First-principles data

Compound, Symmetry, Case, Theory, Remark, Result
BaPtSnGe2, I4mm, "Ag replacing Pt, 1 in every 5 substituted", r²SCAN, -, average DOS within approximately ±0.4 eV of the Fermi level 0.342 states/eV per atom
Sr2Cu3O5, Cmmm, "S replacing O (site 2 of 3), 1 in every 20 substituted", r2SCAN+D3(BJ)-ATM, -, average DOS within approximately ±0.4 eV of the Fermi level 0.254 states/eV per atom
Rh2CuAgAl8, P-1, "neutral O at an interstitial site, 24-site supercell", r2SCAN+D3(BJ)-ATM, -, average DOS within approximately ±0.4 eV of the Fermi level 0.245 states/eV per atom
MgZrPtPd, F-43m, "neutral Pd antisite on the Pt site, 32-site supercell", r2SCAN+rVV10, -, average DOS within approximately ±0.4 eV of the Fermi level 0.565 states/eV per atom
Zr2TaSe6, -, "neutral Ta-site vacancy in a sheet, 36-site supercell", GGA-PBEsol, -, average DOS within approximately ±0.4 eV of the Fermi level 0.269 states/eV per atom
Sr2Pd4Ga3Al, P-4m2, "neutral Pd antisite on the Ga site (4-fold site), 40-site supercell", GGA-PBEsol, -, average DOS within approximately ±0.4 eV of the Fermi level 0.525 states/eV per atom
AgPSe, Pnma, -, r2SCAN-L, "doubtful: the average over energy may be far from the value at the Fermi level itself, and can even change the other way", average DOS within approximately ±0.4 eV of the Fermi level 0.132 states/eV per atom
Hf2Zr3N4, P-3m1, -, r²SCAN, -, average DOS within approximately ±0.4 eV of the Fermi level 0.411 states/eV per atom
Y2SnN, R-3m, "neutral N vacancy, 28-atom cell", HSE06, -, average DOS within approximately ±0.4 eV of the Fermi level 0.327 states/eV per atom
ε-Ti2N, P42/mnm, "Cd substituting for Ti, 1 in 16", GGA-PBEsol, -, average DOS within approximately ±0.4 eV of the Fermi level 0.565 states/eV per atom
Pd4Au2Ag, P1, "neutral Ag-site vacancy (next to 2 Ag, 2 Au and 8 Pd), 28-site supercell", GGA-PBEsol, -, average DOS within approximately ±0.4 eV of the Fermi level 1.132 states/eV per atom
C49 TiSi2, -, "Mo replacing Si (12-fold site), 5% Mo substitution", vdW-DF3-opt1, -, average DOS within approximately ±0.4 eV of the Fermi level 0.389 states/eV per atom
NpAl3, Pm-3m, "Zr replacing Np, 1 in every 8 substituted", LDA, not the ground state, average DOS within approximately ±0.4 eV of the Fermi level 1.497 states/eV per atom; DOS spin polarization near E_F 63.53 %; total magnetic moment per cell 26.5 μB; maximum spin magnetic moment on a single atom 3.266 μB
Pt3Ni5, Cmmm, "Pd replacing Pt (next to 8 Ni and 4 Pt), 1 in every 12 substituted", r²SCAN, -, average DOS within approximately ±0.4 eV of the Fermi level 1.097 states/eV per atom; DOS spin polarization near E_F -67.41 %; total magnetic moment per cell 22.05 μB; maximum spin magnetic moment on a single atom 0.940 μB
Hf2CrRh, P4/mmm, -, r2SCAN+rVV10, -, average DOS within approximately ±0.4 eV of the Fermi level 0.583 states/eV per atom; DOS spin polarization near E_F -52.33 %; maximum spin magnetic moment on a single atom 1.695 μB
Mn5Si3-type Nb5Si3, -, "Hf replacing Nb (8-fold site), 10% Hf substitution", r2SCAN+SOC, -, average DOS within approximately ±0.4 eV of the Fermi level 0.692 states/eV per atom